Computed values

compound & space group & method & result \\
\hline
As1 Au1 Ba5 & P2_1/m & r2SCAN+rVV10 & states at Fermi level 0.52 per eV per atom; unenhanced Sommerfeld coefficient 8.54 mJ/(mol K²) \\
Au1 Cu2 F8 & P-1 & r2SCAN+U+rVV10 & states at Fermi level 0.65 per eV per atom; unenhanced Sommerfeld coefficient 16.8 mJ/(mol K²) \\
Ba2 In1 Sr1 & P4/mmm & DFT-r2SCAN & states at Fermi level 0.68 per eV per atom; unenhanced Sommerfeld coefficient 6.40 mJ/(mol K²) \\
Sr2 Zn1 & I4/mmm & DFT-r2SCAN & states at Fermi level 0.48 per eV per atom; unenhanced Sommerfeld coefficient 3.39 mJ/(mol K²) \\
Sr8AgN2 & C2/m & r2SCAN+rVV10 & states at Fermi level 0.47 per eV per atom; unenhanced Sommerfeld coefficient 12.1 mJ/(mol K²) \\
TaNi14Si & P4/mmm & DFT-r2SCAN & states at Fermi level 0.81 per eV per atom; unenhanced Sommerfeld coefficient 30.7 mJ/(mol K²) \\
Ba1 Pt1 Sc1 & P4/nmm & r2SCAN+rVV10 & states at Fermi level 0.70 per eV per atom; unenhanced Sommerfeld coefficient 4.95 mJ/(mol K²) \\
Co1 Mg1 Pt2 & P4/mmm & DFT-r2SCAN & states at Fermi level 0.38 per eV per atom; unenhanced Sommerfeld coefficient 3.60 mJ/(mol K²) \\
Cu1 Na1 O4 Pt1 & C2/m & r2SCAN+U & states at Fermi level 0.23 per eV per atom; unenhanced Sommerfeld coefficient 3.85 mJ/(mol K²); states at Fermi level with spin-orbit coupling 0.25 per eV per atom \\
P1 Y2 & R-3m & r2SCAN+rVV10 & states at Fermi level 0.55 per eV per atom; unenhanced Sommerfeld coefficient 3.90 mJ/(mol K²) \\
Y8C5 & C2/m & DFT-r2SCAN & states at Fermi level 0.13 per eV per atom; unenhanced Sommerfeld coefficient 3.9 mJ/(mol K²) \\
Ag1 Mn1 O6 Pt1 & C2/c & DFT-r2SCAN & states at Fermi level 0.53 per eV per atom; unenhanced Sommerfeld coefficient 11.25 mJ/(mol K²); states at Fermi level with spin-orbit coupling 0.53 per eV per atom \\